Computed values

Formula	Symmetry	Functional	ΔH_f [eV/atom]
PdO2 (palladium(IV) oxide)	R-3m	r²SCAN+rVV10	-0.47
Ba2AgIn3	Cm	DFT-r2SCAN	-0.53
PbGaSbO6	P-31c	DFT-r2SCAN	-1.50
Ti3O4	Fmm2	r²SCAN+U	-2.93